First-principles data

Formula, Symmetry, Theory, V/N [Å3/atom]
CsRbMg2F6, Fm-3m, r²SCAN0, 14